DFT results

compound	symmetry	case	method	remark	result
Bi3Ni18AsS16	I4/mmm	-	r²SCAN	metallic, and in good metals electrons carry most of the heat	Pugh ratio (K/G) 2.43; longitudinal wave velocity 5.42 km/s; shear-wave speed c_s 2.79 km/s; average sound speed v_avg 3.13 km/s; Debye temperature θ_D 380 K; minimum lattice thermal conductivity 1.0 W/m·K
NaAm5Se8	I-4	-	r2SCAN+rVV10	-	magnetic moment per atom 2.1 μ_B/atom
PbNiMo2O8	P-3m1	-	r2SCAN+U shifted to the HSE06 gap	-	direct-transition absorption onset at α = 1 × 10⁴ cm⁻¹ 4.52 eV; calculated absorption onset relative to the band gap 0.05 eV; direct-transition absorption onset at α = 10 × 10⁴ cm⁻¹ 4.74 eV; 589 nm absorption coefficient due to k-conserving transitions 0.00 per μm; maximum theoretical PV efficiency for a 0.5-micrometer-thick absorber (direct absorption only) 0.0 %
KTl3(CO3)4	R32	-	r²SCAN	-	per-atom electron population of the occupied K(3p) states 6.0; DOS-weighted average of E − E_F over occupied K 3p states -12.47 eV; per-atom electron population of the occupied Tl(6s) states 1.2; DOS-weighted average of E − E_F over occupied Tl 6s states -4.70 eV; per-atom electron population of the occupied Tl(6p) states 0.7; DOS-weighted average of E − E_F over occupied Tl 6p states -6.00 eV
Sc5HfIr6	Immm	193Ir Mössbauer spectrum	r²SCAN	-	mean isomer shift δ with respect to metallic iridium 1.15 mm/s
YCu11Al	C2/m	-	r²SCAN	-	density of states at the Fermi level 0.36 per eV per atom
Sc3Pd4Zn	R-3m	-	r²SCAN	-	density of states at the Fermi level 0.57 per eV per atom
ScCrRh4Ga2	P4/mmm	-	r²SCAN	-	average Bader charge of Sc 1.57 e; average Bader charge of Cr 0.97 e; average Bader charge of Rh -0.84 e; average Bader charge of Ga 0.41 e
Cs3Be2PaO6	P-3m1	-	r²SCAN	-	shortest Be–O distance 1.56 Å; shortest Pa–O distance 2.20 Å; shortest Cs–O distance 3.01 Å
Fe4OF7	Cmc21	-	r2SCAN+U shifted to the HSE06 gap	-	refractive index n_a at 589 nm 1.77; n (E ∥ b, λ = 589 nm) 1.65; refractive index n_c at 589 nm 1.90
Mg5Rh6P	Immm	-	r²SCAN	-	imaginary dielectric function ε_2 (interband only) at 3 eV 11; imaginary dielectric function ε_2 (interband only) at 5 eV 7.1
LiZrNiAl	F-43m	-	r²SCAN	-	density of states effective mass for electrons 4.5 m₀; conduction band effective density of states N_c at 300 K 2.4e+20 cm^-3; E_CB2 − E_CB1 1.21 eV; hole effective mass 1.5 m₀; hole DOS effective mass 6.0 m₀; effective density of states in the valence band at 300 K 3.7e+20 cm^-3